First-principles data

We ran HSE06 on Ba1 Rh6 Si4 [P-6m2, #187] and found that its D(E) averaged from about 0.4 eV below to about 0.4 eV above E$_{F}$ is 0.253 states/eV per atom.

When Br6 Cs2 Hg1 Sn1 [R-3, #148] is calculated with HSE06, the calculated band gap is 0.83 eV.

When Al5 P4 Sb1 [I-4, #82] is calculated with r2SCAN+D4, the formation energy per atom is -0.61 eV per atom.

When O1 S3 Si2 [C2, #5] (+3% biaxial strain in (010), no Poisson relaxation) is calculated with HSE12s, the calculated band gap is 4.55 eV.

When In4 S1 Se5 [Pm, #6] (fixed Sc$_{4}$Se$_{5}$S cell) is calculated with HSE06 (remark: without LO-TO splitting), the maximum zone-center phonon frequency (no LO-TO splitting) is 315 cm⁻¹.

We ran r2SCAN+rVV10 on S7 Se1 Sn3 Zr1 [P3m1, #156] and found that its volumetric mass density is 4.440 g/cc, its mean nearest-neighbour distance is 2.584 angstrom, its a is 3.685 angstrom, its c-axis length is 23.88 angstrom and its Zr-site bond length averaged over the 6 nearest neighbours is 2.568 angstrom.

We ran r2SCAN on Ag2 Mo2 Rh1 Ru3 [Amm2, #38] and found that its volumetric mass density is 11.43 g/cc, its mean nearest-neighbour distance is 2.647 angstrom, its a is 4.403 angstrom, its unit-cell parameter b is 5.494 angstrom, its c-axis length is 9.773 angstrom and its Ag-site bond length averaged over the 12 nearest neighbours is 2.773 angstrom.

We ran SevenNet-0 (machine-learned potential) on Ge2 Ir2 Mg1 Y1 [P-3m1, #164] and found that its lowest ω$_{opt}$(Γ) (< 0 if imaginary) is 62.13 cm⁻¹.

We ran r2SCAN+D4 on La3Cu [P4/mmm] and found that its formation energy per atom is -0.03 eV per atom.

We ran PBEsol on In2 Ni3 Sn1 [P6/mmm, #191] and found that its bulk modulus B$_{0}$ is 124 GPa.

We ran BEEF-vdW on Al2 Ba1 Hg2 Sc1 [P-3m1, #164] and found that its formation energy per atom is -0.25 eV per atom.

We ran r2SCAN on Al2B6N5P3 [P3m1] and found that its a is 2.954 angstrom, its c-axis length is 19.72 angstrom, its volumetric mass density is 3.140 g/cc and its mean nearest-neighbour distance is 1.708 angstrom.

We ran HSE06 on Bi1 Hf2 [I4/mmm, #139] (remark: without LO-TO splitting) and found that its maximum zone-center phonon frequency (no LO-TO splitting) is 177 cm⁻¹.

When As1 Bi2 Cs4 P1 Sr4 [I4mm, #107] is calculated with r2SCAN+SOC, the average volume per atom is 45.3 Å3/atom.

We ran rVV10 on Mo3SnS7Se [P3m1] (remark: without LO-TO splitting) and found that its maximum zone-center phonon frequency (no LO-TO splitting) is 420 cm⁻¹.

We ran HSE06 on B4NAs3 [Pmm2] and found that its calculated band gap is 0.82 eV.